{"formula": "HgZnSSe", "sg": "R3m", "case": "-1% isotropic strain within the (0001) plane", "xc": "Stillinger-Weber (force field)", "elastic strain energy [meV per atom]": 1.809, "mean biaxial stress (tension positive) [GPa]": -1.203}
{"formula": "low kalsilite (AlKSiO4)", "case": "+2% isotropic strain within the (0001) plane", "xc": "DFT-PBEsol", "elastic strain energy [meV per atom]": 3.572, "mean biaxial stress (tension positive) [GPa]": 2.175}
{"formula": "B3PAs2", "sg": "Imm2", "case": "(100)-plane biaxial strain: +2.4%, cell clamped out of plane", "xc": "PET-MAD-S 1.6 (machine-learned potential)", "elastic strain energy [meV per atom]": 16.59, "mean biaxial stress (tension positive) [GPa]": 8.096}
{"formula": "Cd3ZnSSe3", "sg": "Pm", "case": "+2.4% biaxial strain in the (001) plane, other dimensions held", "xc": "DFT-PBE", "elastic strain energy [meV per atom]": 9.363, "mean biaxial stress (tension positive) [GPa]": 2.417}
{"formula": "PtZnSeTe", "sg": "P4/mmm", "case": "+2.4% uniaxial strain along [110], other dimensions held", "xc": "DFT-PBEsol", "remark": "doubtful", "elastic strain energy [meV per atom]": 7.010}
{"formula": "NbTa2N3", "sg": "P-6", "case": "-2% isotropic strain within the (10-10) plane", "xc": "DFT-PBEsol", "elastic strain energy [meV per atom]": 19.32, "mean biaxial stress (tension positive) [GPa]": -13.61}
{"formula": "NbWS4", "case": "sheet, +1% biaxial strain in its plane", "xc": "PET-MAD-S 1.6 (machine-learned potential)", "elastic strain energy [meV per atom]": 2.775, "average in-plane stress (tensile positive) [N/m]": 1.415}
{"formula": "NiFeB2", "sg": "Pmc21", "case": "uniaxial ε_[010] = +1.6%, ε⊥ = 0", "xc": "DFT-PBEsol", "elastic strain energy [meV per atom]": 3.138, "uniaxial stress σ (positive in tension) [GPa]": 8.031}
{"formula": "ZnHgTe2", "sg": "R3m", "case": "applied [1-100]–[0001] shear of +4.5%", "xc": "Stillinger-Weber (force field)", "elastic strain energy [meV per atom]": 2.804, "shearing stress (τ) [GPa]": 0.653}
{"formula": "TiZrBa2O6", "sg": "Pmm2", "case": "applied [001]–[100] shear of +2.25%", "xc": "PET-OMat-S (machine-learned potential)", "remark": "doubtful: the cells may differ in a second way, such as a distortion that only some of them made, so their differences needn't come from the stated change", "elastic strain energy [meV per atom]": -4.226, "shearing stress (τ) [GPa]": 1.339}
{"formula": "TiMnSrSe4", "sg": "Imma", "case": "(001)-plane biaxial strain: +3%, cell clamped out of plane", "xc": "PET-OMat-S (machine-learned potential)", "elastic strain energy [meV per atom]": 13.72, "mean biaxial stress (tension positive) [GPa]": 2.623}
{"formula": "hcp Ir", "sg": "P63/mmc", "case": "-3% biaxial strain in the (11-20) plane", "xc": "MEAM (force field)", "elastic strain energy [meV per atom]": 63.06, "mean biaxial stress (tension positive) [GPa]": -23.40}
{"formula": "AgNaSe", "sg": "P4/nmm", "case": "-1.5% isotropic strain within the (001) plane", "xc": "DFT (LDA)", "elastic strain energy [meV per atom]": 2.361, "mean biaxial stress (tension positive) [GPa]": -1.203}
{"formula": "rock-salt PbSe", "sg": "Fm-3m", "case": "(111)-plane biaxial strain: +1%, cell clamped out of plane", "xc": "GFN1-xTB (tight binding)", "elastic strain energy [meV per atom]": 3.310, "mean biaxial stress (tension positive) [GPa]": 2.003}
{"formula": "Al3Pt2", "sg": "P-3m1", "case": "(0001)-plane biaxial strain: -2.4%, cell clamped out of plane", "xc": "MEAM (force field)", "elastic strain energy [meV per atom]": 25.14, "mean biaxial stress (tension positive) [GPa]": -11.02}
{"formula": "Ge3Si3N8", "sg": "R3", "case": "+2.25% isotropic strain within the (0001) plane", "xc": "PET-OMat-S (machine-learned potential)", "elastic strain energy [meV per atom]": 16.07, "mean biaxial stress (tension positive) [GPa]": 10.45}